Within transition-state theory on rev-vdW-DF2//r²SCAN+rVV10, bis(cyclopentadienyl)dimethylhafnium adsorbed on a full inhibitor layer of acetic acid (bound by AcOH + OH* → C2H3O2* + H2O; 3.4 per nm²) on amorphous SiO2 with 4.1 OH per nm² (1.45 nm² cell, gas at 10 Pa) (remark: not checked against measurements; one patch of a glass that a learned potential made; the slab has a lower form; with estimated vibrations) is found to have a log10 of the fractional coverage of physisorbed or chemisorbed intact molecules in equilibrium with the gas at 250 °C, not counting reactions of -8.1.
(cyclopentadienyl)tris(dimethylamido)hafnium adsorbed on amorphous TiO2 with 4.1 OH per nm² (1.46 nm² cell, gas at 10 Pa) was studied in transition-state theory on r²SCAN+rVV10 (remark: not checked against measurements; one patch of a glass that a learned potential made; the adsorbed molecule has a nearly broken bond), where its log10 of the fractional coverage of physisorbed or chemisorbed intact molecules in equilibrium with the gas at 250 °C, not counting reactions equals -1.5.
Tricarbonyl(cycloheptatriene)molybdenum adsorbed on a full inhibitor layer of aniline (bound by aniline → C6H6N* + ½ H2; 2.0 per nm²) on W (110), bare (1.48 nm² surface unit cell, gas-phase pressure of 10 Pa) was studied in transition-state theory on rev-vdW-DF2//r²SCAN+rVV10 (remark: not checked against measurements; with estimated vibrations), where its log10 of the fractional coverage of physisorbed or chemisorbed intact molecules in equilibrium with the gas at 250 °C, not counting reactions equals -6.7.
Within transition-state theory on r²SCAN+rVV10, bis(dimethylamino)dimethylsilane adsorbed on amorphous Al$_2$O$_3$ surface bearing 7.2 OH groups per nm² (1.11 nm² surface unit cell, gas-phase pressure of 10 Pa) (remark: not checked against measurements; one patch of a glass that a learned potential made; the slab has a lower form) is found to have a log10 of the fractional coverage of physisorbed or chemisorbed intact molecules in equilibrium with the gas at 250 °C, not counting reactions of -4.6.